crystal  space group  system  method  calculated E_g^dir [eV]
Li2PbF6  P-31m  (11-20) surface, 7.6 Å film  HISS  2.985